Simulation summary

r2SCAN+rVV10 predicts that bis(ethylcyclopentadienyl)ruthenium adsorbed on a full inhibitor layer of butyltrihydroxysilane (bound by Si(nBu)(OH)3 → SiC4H11O3* + ½ H2; 5.4 per nm²) on bare Cu(111) (1.48 nm² cell) (remark: the reference layer relaxed to a lower form) has a d_min(Ru_molecule–H_inhibitor) of 3.11 angstrom, a height of the precursor's Ru relative to the undisturbed layer's topmost non-H atom of 3.2 angstrom and an adsorbate net charge from Bader analysis of 0.02 e.
r2SCAN+rVV10 gives bis(ethylcyclopentadienyl)ruthenium adsorbed on a full inhibitor layer of octylphosphonic acid (bound by OctPO3H2 + NH2* → PC8H18O3* + NH3; 4.3 per nm²) on amorphous Si3N4 with 4.3×10¹⁴ cm⁻² NH2 and 4.3×10¹⁴ cm⁻² NH (1.16 nm² cell) (remark: one patch of a glass that a learned potential made; the slab has a lower form) a d_min(Ru_molecule–H_inhibitor) of 3.09 angstrom, a height of the precursor's Ru relative to the undisturbed layer's topmost non-H atom of 1.9 angstrom and an adsorbate net charge from Bader analysis of 0.01 e.
r2SCAN+rVV10 gives RuO4 adsorbed on a full inhibitor layer of butyltrihydroxysilane (bound by Si(nBu)(OH)3 → SiC4H11O3* + ½ H2; 5.1 per nm²) on clean (0001) surface of ruthenium (1.57 nm² cell) (remark: the adsorbed precursor is ionized, so this holds only at about one per cell) a d_min(Ru_molecule–H_inhibitor) of 2.93 angstrom, a height of the precursor's Ru relative to the undisturbed layer's topmost non-H atom of 0.0 angstrom and an adsorbate net charge from Bader analysis of -0.53 e.
r2SCAN+rVV10 predicts that RuO4 adsorbed on a full inhibitor layer of 1-hexyne (bound by BuCCH → C6H9* + ½ H2; 5.6 per nm²) on clean TiN(100) (1.78 nm² cell) (remark: it binds more strongly between the inhibitors; its electronic state is in doubt; the adsorbed precursor is ionized, so this holds only at about one per cell) has a d_min(Ru_molecule–H_inhibitor) of 3.05 angstrom, a height of the precursor's Ru relative to the undisturbed layer's topmost non-H atom of 2.1 angstrom and an adsorbate net charge from Bader analysis of -0.43 e.
r2SCAN+rVV10 gives bis(ethylcyclopentadienyl)ruthenium adsorbed on a full inhibitor layer of aniline (bound by aniline → C6H6N* + ½ H2; 2.7 per nm²), less one molecule per cell, on clean (110) surface of tungsten (1.48 nm² cell) a d_min(Ru_molecule–H_inhibitor) of 2.93 angstrom, a height of the precursor's Ru relative to the undisturbed layer's topmost non-H atom of 2.8 angstrom and an adsorbate net charge from Bader analysis of -0.04 e.